Task: estimate the r2SCAN+rVV10 result for VSb3Se8 (No. 166).
Answer: root-mean-square displacement of vanadium along the c axis at 298 K 0.131 angstrom, root-mean-square displacement of vanadium perpendicular to the c axis at 298 K 0.085 angstrom, root-mean-square displacement of antimony along the c axis at 298 K 0.140 angstrom, root-mean-square displacement of antimony perpendicular to the c axis at 298 K 0.090 angstrom, root-mean-square displacement of selenium along the c axis at 298 K 0.121 angstrom and root-mean-square displacement of selenium perpendicular to the c axis at 298 K 0.107 angstrom

Task: estimate the r²SCAN result for Ba5Y8Zn4O21 (No. 87).
Answer: root-mean-square displacement of oxygen along the c axis at 298 K 0.085 angstrom and root-mean-square displacement of oxygen perpendicular to the c axis at 298 K 0.085 angstrom

Q: What does r²SCAN give for α-Gd2Mo3O12?
A: The rms displacement u_rms of Gd along [100] at T = 298 K is 0.078 angstrom, the rms displacement of Gd along the b axis at 298 K is 0.076 angstrom, the root-mean-square displacement of gadolinium along the c axis at 298 K is 0.080 angstrom, the rms displacement u_rms of Mo along [100] at T = 298 K is 0.076 angstrom, the rms displacement of Mo along the b axis at 298 K is 0.088 angstrom and the root-mean-square displacement of molybdenum along the c axis at 298 K is 0.095 angstrom.

Q: What does r2SCAN+U give for Ca2CoF6 (P21/c)?
A: The rms displacement u_rms of F along [100] at T = 298 K is 0.114 angstrom, the rms displacement of F along the b axis at 298 K is 0.111 angstrom and the root-mean-square displacement of fluorine along the c axis at 298 K is 0.117 angstrom.

Q: What does r²SCAN give for AlVO4 (No. 12)?
A: The rms displacement u_rms of Al along [100] at T = 298 K is 0.061 angstrom, the rms displacement of Al along the b axis at 298 K is 0.055 angstrom, the root-mean-square displacement of aluminum along the c axis at 298 K is 0.063 angstrom, the rms displacement u_rms of V along [100] at T = 298 K is 0.052 angstrom, the rms displacement of V along the b axis at 298 K is 0.057 angstrom and the root-mean-square displacement of vanadium along the c axis at 298 K is 0.057 angstrom.

Q: What does r2SCAN+rVV10 give for matlockite-type BiOI?
A: The root-mean-square displacement of bismuth along the c axis at 298 K is 0.108 angstrom, the root-mean-square displacement of bismuth perpendicular to the c axis at 298 K is 0.099 angstrom, the root-mean-square displacement of oxygen along the c axis at 298 K is 0.109 angstrom, the root-mean-square displacement of oxygen perpendicular to the c axis at 298 K is 0.089 angstrom, the root-mean-square displacement of iodine along the c axis at 298 K is 0.114 angstrom and the root-mean-square displacement of iodine perpendicular to the c axis at 298 K is 0.111 angstrom.

Q: What does r2SCAN+U give for Mg14ZnNiO16 (No. 123)?
A: The root-mean-square displacement of magnesium along the c axis at 298 K is 0.063 angstrom, the root-mean-square displacement of magnesium perpendicular to the c axis at 298 K is 0.063 angstrom, the root-mean-square displacement of zinc along the c axis at 298 K is 0.064 angstrom, the root-mean-square displacement of zinc perpendicular to the c axis at 298 K is 0.067 angstrom, the root-mean-square displacement of nickel along the c axis at 298 K is 0.058 angstrom and the root-mean-square displacement of nickel perpendicular to the c axis at 298 K is 0.059 angstrom.

Q: What does r2SCAN+rVV10 give for CsKCa2Sb2 (No. 99)?
A: The root-mean-square displacement of antimony along the c axis at 298 K is 0.136 angstrom and the root-mean-square displacement of antimony perpendicular to the c axis at 298 K is 0.126 angstrom.

Q: What does r2SCAN+U give for beta-CrPO4 (No. 63)?
A: The rms displacement u_rms of Cr along [100] at T = 298 K is 0.057 angstrom, the rms displacement of Cr along the b axis at 298 K is 0.058 angstrom, the root-mean-square displacement of chromium along the c axis at 298 K is 0.056 angstrom, the rms displacement u_rms of P along [100] at T = 298 K is 0.051 angstrom, the rms displacement of P along the b axis at 298 K is 0.054 angstrom and the root-mean-square displacement of phosphorus along the c axis at 298 K is 0.061 angstrom.

Q: What does r²SCAN give for Ba2GeS3F2 (No. 62)?
A: The rms displacement u_rms of Ba along [100] at T = 298 K is 0.092 angstrom, the rms displacement of Ba along the b axis at 298 K is 0.097 angstrom, the root-mean-square displacement of barium along the c axis at 298 K is 0.098 angstrom, the rms displacement u_rms of Ge along [100] at T = 298 K is 0.093 angstrom, the rms displacement of Ge along the b axis at 298 K is 0.088 angstrom and the root-mean-square displacement of germanium along the c axis at 298 K is 0.102 angstrom.

Q: What does r²SCAN give for BaPr2CoS5 (No. 140)?
A: The root-mean-square displacement of barium along the c axis at 298 K is 0.109 angstrom, the root-mean-square displacement of barium perpendicular to the c axis at 298 K is 0.112 angstrom, the root-mean-square displacement of praseodymium along the c axis at 298 K is 0.090 angstrom, the root-mean-square displacement of praseodymium perpendicular to the c axis at 298 K is 0.081 angstrom, the root-mean-square displacement of cobalt along the c axis at 298 K is 0.074 angstrom and the root-mean-square displacement of cobalt perpendicular to the c axis at 298 K is 0.096 angstrom.

Q: What does r²SCAN give for RhSnS (No. 14)?
A: The rms displacement u_rms of Rh along [100] at T = 298 K is 0.060 angstrom, the rms displacement of Rh along the b axis at 298 K is 0.060 angstrom, the root-mean-square displacement of rhodium along the c axis at 298 K is 0.061 angstrom, the rms displacement u_rms of Sn along [100] at T = 298 K is 0.071 angstrom, the rms displacement of Sn along the b axis at 298 K is 0.068 angstrom and the root-mean-square displacement of tin along the c axis at 298 K is 0.071 angstrom.

Q: What does r²SCAN give for K3PO4 (No. 62)?
A: The rms displacement u_rms of K along [100] at T = 298 K is 0.130 angstrom, the rms displacement of K along the b axis at 298 K is 0.127 angstrom, the root-mean-square displacement of potassium along the c axis at 298 K is 0.131 angstrom, the rms displacement u_rms of P along [100] at T = 298 K is 0.095 angstrom, the rms displacement of P along the b axis at 298 K is 0.090 angstrom and the root-mean-square displacement of phosphorus along the c axis at 298 K is 0.094 angstrom.

Task: estimate the r²SCAN result for YNiSi3 (No. 65).
Answer: rms displacement u_rms of Si along [100] at T = 298 K 0.083 angstrom, rms displacement of Si along the b axis at 298 K 0.062 angstrom and root-mean-square displacement of silicon along the c axis at 298 K 0.089 angstrom

Q: What does r²SCAN give for β-Ag2Te?
A: The rms displacement u_rms of Ag along [100] at T = 298 K is 0.146 angstrom, the rms displacement of Ag along the b axis at 298 K is 0.173 angstrom, the root-mean-square displacement of silver along the c axis at 298 K is 0.154 angstrom, the rms displacement u_rms of Te along [100] at T = 298 K is 0.120 angstrom, the rms displacement of Te along the b axis at 298 K is 0.124 angstrom and the root-mean-square displacement of tellurium along the c axis at 298 K is 0.121 angstrom.

Task: estimate the r²SCAN result for Mg2Pd3O8 (C2/m).
Answer: rms displacement u_rms of O along [100] at T = 298 K 0.082 angstrom, rms displacement of O along the b axis at 298 K 0.072 angstrom and root-mean-square displacement of oxygen along the c axis at 298 K 0.078 angstrom

Task: estimate the r²SCAN result for La2O2Se (No. 194).
Answer: root-mean-square displacement of lanthanum along the c axis at 298 K 0.069 angstrom, root-mean-square displacement of lanthanum perpendicular to the c axis at 298 K 0.072 angstrom, root-mean-square displacement of oxygen along the c axis at 298 K 0.083 angstrom, root-mean-square displacement of oxygen perpendicular to the c axis at 298 K 0.089 angstrom, root-mean-square displacement of selenium along the c axis at 298 K 0.078 angstrom and root-mean-square displacement of selenium perpendicular to the c axis at 298 K 0.086 angstrom

Task: estimate the r²SCAN result for BaCu2SnS4 (No. 152).
Answer: root-mean-square displacement of sulfur along the c axis at 298 K 0.099 angstrom and root-mean-square displacement of sulfur perpendicular to the c axis at 298 K 0.101 angstrom

Q: What does r2SCAN+rVV10 give for PbSnS3 (Pnma)?
A: The rms displacement u_rms of Pb along [100] at T = 298 K is 0.126 angstrom, the rms displacement of Pb along the b axis at 298 K is 0.109 angstrom, the root-mean-square displacement of lead along the c axis at 298 K is 0.144 angstrom, the rms displacement u_rms of Sn along [100] at T = 298 K is 0.104 angstrom, the rms displacement of Sn along the b axis at 298 K is 0.086 angstrom and the root-mean-square displacement of tin along the c axis at 298 K is 0.103 angstrom.

Q: What does r²SCAN give for Sr4N2Se (Cmcm)?
A: The rms displacement u_rms of Se along [100] at T = 298 K is 0.093 angstrom, the rms displacement of Se along the b axis at 298 K is 0.110 angstrom and the root-mean-square displacement of selenium along the c axis at 298 K is 0.116 angstrom.

Q: What does r²SCAN give for Na2Cd(SO4)2·4H2O (No. 14)?
A: The rms displacement u_rms of O along [100] at T = 298 K is 0.132 angstrom, the rms displacement of O along the b axis at 298 K is 0.144 angstrom and the root-mean-square displacement of oxygen along the c axis at 298 K is 0.140 angstrom.

Q: What does r2SCAN+U give for MnIn2F6 (No. 2)?
A: The rms displacement u_rms of F along [100] at T = 298 K is 0.124 angstrom, the rms displacement of F along the b axis at 298 K is 0.122 angstrom and the root-mean-square displacement of fluorine along the c axis at 298 K is 0.128 angstrom.

Q: What does r²SCAN give for CuRuTeO6 (No. 15)?
A: The rms displacement u_rms of Cu along [100] at T = 298 K is 0.108 angstrom, the rms displacement of Cu along the b axis at 298 K is 0.080 angstrom, the root-mean-square displacement of copper along the c axis at 298 K is 0.112 angstrom, the rms displacement u_rms of Ru along [100] at T = 298 K is 0.065 angstrom, the rms displacement of Ru along the b axis at 298 K is 0.069 angstrom and the root-mean-square displacement of ruthenium along the c axis at 298 K is 0.075 angstrom.

Task: estimate the r²SCAN result for barium tetragermanate-type BaSi4O9 (No. 150).
Answer: root-mean-square displacement of barium along the c axis at 298 K 0.103 angstrom, root-mean-square displacement of barium perpendicular to the c axis at 298 K 0.081 angstrom, root-mean-square displacement of silicon along the c axis at 298 K 0.058 angstrom, root-mean-square displacement of silicon perpendicular to the c axis at 298 K 0.059 angstrom, root-mean-square displacement of oxygen along the c axis at 298 K 0.076 angstrom and root-mean-square displacement of oxygen perpendicular to the c axis at 298 K 0.074 angstrom

Task: estimate the r²SCAN result for TiRhAs (Pnma).
Answer: rms displacement u_rms of Ti along [100] at T = 298 K 0.069 angstrom, rms displacement of Ti along the b axis at 298 K 0.078 angstrom, root-mean-square displacement of titanium along the c axis at 298 K 0.071 angstrom, rms displacement u_rms of Rh along [100] at T = 298 K 0.068 angstrom, rms displacement of Rh along the b axis at 298 K 0.068 angstrom and root-mean-square displacement of rhodium along the c axis at 298 K 0.069 angstrom

Task: estimate the r2SCAN+U result for ZnInMoO4 (Imma).
Answer: rms displacement u_rms of Zn along [100] at T = 298 K 0.079 angstrom, rms displacement of Zn along the b axis at 298 K 0.077 angstrom, root-mean-square displacement of zinc along the c axis at 298 K 0.074 angstrom, rms displacement u_rms of In along [100] at T = 298 K 0.063 angstrom, rms displacement of In along the b axis at 298 K 0.073 angstrom and root-mean-square displacement of indium along the c axis at 298 K 0.066 angstrom

Q: What does r²SCAN give for double perovskite Ca3TeO6?
A: The rms displacement u_rms of Ca along [100] at T = 298 K is 0.082 angstrom, the rms displacement of Ca along the b axis at 298 K is 0.076 angstrom, the root-mean-square displacement of calcium along the c axis at 298 K is 0.087 angstrom, the rms displacement u_rms of Te along [100] at T = 298 K is 0.055 angstrom, the rms displacement of Te along the b axis at 298 K is 0.053 angstrom and the root-mean-square displacement of tellurium along the c axis at 298 K is 0.056 angstrom.

Q: What does r²SCAN give for Li4Ca2MgSi2N6 (No. 12)?
A: The rms displacement u_rms of N along [100] at T = 298 K is 0.074 angstrom, the rms displacement of N along the b axis at 298 K is 0.068 angstrom and the root-mean-square displacement of nitrogen along the c axis at 298 K is 0.071 angstrom.

Q: What does r2SCAN+U give for SrNi2V2O8 (No. 110)?
A: The root-mean-square displacement of oxygen along the c axis at 298 K is 0.090 angstrom and the root-mean-square displacement of oxygen perpendicular to the c axis at 298 K is 0.089 angstrom.

Task: estimate the r²SCAN result for MnHC2O3 (P21/c).
Answer: rms displacement u_rms of Mn along [100] at T = 298 K 0.109 angstrom, rms displacement of Mn along the b axis at 298 K 0.095 angstrom, root-mean-square displacement of manganese along the c axis at 298 K 0.121 angstrom, rms displacement u_rms of H along [100] at T = 298 K 0.194 angstrom, rms displacement of H along the b axis at 298 K 0.168 angstrom and root-mean-square displacement of hydrogen along the c axis at 298 K 0.145 angstrom

Q: What does r2SCAN+rVV10 give for BaAgBiS3 (No. 11)?
A: The rms displacement u_rms of Ag along [100] at T = 298 K is 0.164 angstrom, the rms displacement of Ag along the b axis at 298 K is 0.142 angstrom, the root-mean-square displacement of silver along the c axis at 298 K is 0.123 angstrom, the rms displacement u_rms of Ba along [100] at T = 298 K is 0.118 angstrom, the rms displacement of Ba along the b axis at 298 K is 0.093 angstrom and the root-mean-square displacement of barium along the c axis at 298 K is 0.111 angstrom.

Task: estimate the r²SCAN result for Sr4(CN2)N2 (No. 62).
Answer: rms displacement u_rms of Sr along [100] at T = 298 K 0.100 angstrom, rms displacement of Sr along the b axis at 298 K 0.095 angstrom, root-mean-square displacement of strontium along the c axis at 298 K 0.107 angstrom, rms displacement u_rms of C along [100] at T = 298 K 0.118 angstrom, rms displacement of C along the b axis at 298 K 0.112 angstrom and root-mean-square displacement of carbon along the c axis at 298 K 0.117 angstrom